NiIrCl5 (space group C2/m, #12) by r2SCAN+U+rVV10 -> largest atomic moment 1.65 μB, magnetisation 0.00 T, lead of parallel spins over the best other order -1 meV per magnetic atom